{"compound": "γ-InSe", "system": "Ir-for-In substitution (site 2 of 2), site fraction 1/14", "method": "PET-OMat-S (machine-learned potential)", "remark": "doubtful: it includes the strain energy of another functional's geometry", "substitution energy E_sub [eV]": 2.70}
{"compound": "Li2ThTl2S4", "space_group": "No. 12", "system": "Sb-for-S substitution (next to 1 Li), site fraction 1/16", "method": "GGA-PBEsol", "substitution energy E_sub [eV]": 3.08}
{"compound": "K3PtH5", "space_group": "No. 127", "system": "Fe-for-Pt substitution, site fraction 1/4", "method": "LDA", "remark": "doubtful: it includes the strain energy of another functional's geometry", "substitution energy E_sub [eV]": 3.28}
{"compound": "MgPb4Se5", "space_group": "No. 12", "system": "Ga-for-Pb substitution (site 1 of 2), site fraction 1/12", "method": "PET-OMat-S (machine-learned potential)", "substitution energy E_sub [eV]": 0.69}
{"compound": "V2AlC MAX phase", "system": "Sb-for-Al substitution, site fraction 1/8", "method": "PET-OMat-S (machine-learned potential)", "substitution energy E_sub [eV]": 0.82}
{"compound": "TiPd2", "space_group": "No. 139", "system": "Zr-for-Ti substitution, site fraction 1/9", "method": "PET-OMAD-S (machine-learned potential)", "substitution energy E_sub [eV]": -0.22}
{"compound": "ScHfIr2", "space_group": "No. 123", "system": "Fe-for-Ir substitution, site fraction 1/16", "method": "TM", "remark": "doubtful: it includes the strain energy of another functional's geometry", "substitution energy E_sub [eV]": 1.28}
{"compound": "A15 Cr", "system": "substitutional Ni impurity (14-fold site), site fraction 1/32", "method": "HSE", "substitution energy E_sub [eV]": 1.16}
{"compound": "USb2", "space_group": "No. 129", "system": "Si-for-Sb substitution (5-fold site), site fraction 1/16", "method": "GGA-PBEsol", "substitution energy E_sub [eV]": 1.08}
{"compound": "Ta2Si", "space_group": "I4/mcm", "system": "Mo substituting for Si, 1 in 8", "method": "HSE", "substitution energy E_sub [eV]": 3.25}
{"compound": "YAl3C3", "space_group": "P63/mmc", "system": "In substituting for Al (3-fold site), 1 in 18", "method": "LAK", "remark": "doubtful: it includes the strain energy of another functional's geometry", "substitution energy E_sub [eV]": 2.58}
{"compound": "SrAuSbSe3", "space_group": "P21/m", "system": "La substituting for Sr, 1 in 4", "method": "OFR2", "remark": "doubtful: it includes the strain energy of another functional's geometry", "substitution energy E_sub [eV]": -0.62}
{"compound": "In2GaP3", "space_group": "P21", "system": "Al substituting for Ga, 1 in 4", "method": "r²SCAN", "substitution energy E_sub [eV]": -0.51}
{"compound": "Zr2Sn2PtS10", "space_group": "No. 164", "system": "In-for-Zr substitution, site fraction 1/6", "method": "PET-OMat-S+D3(BJ) (machine-learned potential)", "substitution energy E_sub [eV]": 4.15}
{"compound": "Sr2CuO3", "space_group": "No. 71", "system": "C-for-O substitution (next to 1 Cu), site fraction 1/15", "method": "r2SCAN+rVV10", "substitution energy E_sub [eV]": 8.07}
{"compound": "KTlTe2", "space_group": "No. 140", "system": "Sb-for-Te substitution, site fraction 1/16", "method": "PBEsol+D3(BJ)", "remark": "doubtful: it includes the strain energy of another functional's geometry", "substitution energy E_sub [eV]": 1.38}
{"compound": "Ti2Ru3RhAl2", "space_group": "No. 25", "system": "W-for-Ru substitution (next to 2 Al, 2 Rh, 4 Ru and 6 Ti), site fraction 1/12", "method": "PET-OMat-S (machine-learned potential)", "substitution energy E_sub [eV]": 2.26}
{"compound": "ZrNi2Si2", "space_group": "No. 139", "system": "Zn-for-Ni substitution, site fraction 1/10", "method": "vdW-DF2", "remark": "doubtful: it includes the strain energy of another functional's geometry", "substitution energy E_sub [eV]": 0.91}
{"compound": "CaPt2In7", "space_group": "No. 69", "system": "Pb-for-In substitution (12-fold site), site fraction 1/21", "method": "GGA-PBEsol", "remark": "doubtful: it relaxed to a cell whose proportions differ from the given one's by over 8%", "substitution energy E_sub [eV]": 0.20}
{"compound": "Co23B6", "space_group": "Fm-3m", "system": "Li substituting for Co (next to 3 B), 1 in 23", "method": "GGA-PBEsol", "substitution energy E_sub [eV]": 0.72}
{"compound": "ordered ZnS0.25Te0.75", "space_group": "No. 156", "system": "Bi-for-Te substitution (site 2 of 3), site fraction 1/12", "method": "r²SCAN", "substitution energy E_sub [eV]": 2.00}
{"compound": "HfZrTaSe6", "space_group": "No. 156", "system": "P-for-Se substitution (site 2 of 6), site fraction 1/24", "method": "HSE06+D3(BJ)", "remark": "doubtful: it includes the strain energy of another functional's geometry", "substitution energy E_sub [eV]": 2.04}
{"compound": "bridgmanite (MgSiO3)", "system": "H-for-O substitution (4-fold site), site fraction 1/24", "method": "r²SCAN", "substitution energy E_sub [eV]": 7.30}
{"compound": "D03 Fe3Ga", "system": "Pd-for-Fe substitution (next to 8 Fe), site fraction 1/24", "method": "GGA-PBEsol", "substitution energy E_sub [eV]": 0.62}
{"compound": "Mo5CrC6", "space_group": "No. 44", "system": "S-for-C substitution (next to 1 Cr and 5 Mo), site fraction 1/12", "method": "r2SCAN-L", "remark": "doubtful: it includes the strain energy of another functional's geometry", "substitution energy E_sub [eV]": 0.23}
{"compound": "SrAu2Ag2", "space_group": "I4/mmm", "system": "Pd substituting for Ag, 1 in 10", "method": "HSE", "substitution energy E_sub [eV]": -0.47}
{"compound": "anti-CdI2-type Ta2C", "system": "Cd-for-Ta substitution, site fraction 1/18", "method": "HSE", "substitution energy E_sub [eV]": 4.13}
{"compound": "Ba2PdCu3Sb4", "space_group": "No. 21", "system": "Sn-for-Sb substitution (site 2 of 3), site fraction 1/12", "method": "GGA-PBEsol", "remark": "doubtful", "substitution energy E_sub [eV]": 0.12}
{"compound": "Mg3Y2Cu", "space_group": "No. 166", "system": "Co-for-Cu substitution, site fraction 1/4", "method": "HSE", "remark": "doubtful: it includes the strain energy of another functional's geometry", "substitution energy E_sub [eV]": 1.66}
{"compound": "CaRhZn", "space_group": "No. 12", "system": "Ag-for-Zn substitution, site fraction 1/12", "method": "GGA-PBEsol", "remark": "doubtful: it relaxed to a cell whose proportions differ from the given one's by over 8%", "substitution energy E_sub [eV]": 0.42}
{"compound": "Sc6Se2S3", "space_group": "C2/m", "system": "P substituting for S (site 2 of 2), 1 in 9", "method": "LDA", "remark": "doubtful: it includes the strain energy of another functional's geometry", "substitution energy E_sub [eV]": 0.84}
{"compound": "tetragonal CaSi2", "system": "Ba-for-Ca substitution, site fraction 1/10", "method": "HSE", "remark": "doubtful: it includes the strain energy of another functional's geometry", "substitution energy E_sub [eV]": 0.25}